DFT results

We ran SCAN on a neutral O interstitial in B-Ta2O5 (C2/c) (28-atom cell, Ta-rich) (remark: doubtful: it includes the strain energy of another functional's geometry) and found that its E_f is 6.14 eV.
When the (110) Ir2AuZn3 surface (No. 123) (4.4 Å slab) is calculated with HISS, the mean density of states in a window of roughly ±0.2 eV centred on EF is 0.480 states/eV per atom.
We ran optPBE-vdW on the (010) LiLa2SbO6 surface (No. 14) (8.6 Å slab) and found that its CBM depth below vacuum is 3.34 eV.
When NbRu5 (No. 65) is calculated with r2SCAN, the unit-cell parameter a is 3.833 Å, the cell length b is 11.75 Å, the unit-cell edge length c is 3.811 Å, the volumetric mass density is 11.57 g/cm³, the avg. NN distance rNN is 2.644 Å and the shortest interatomic distance d_min is 2.613 Å.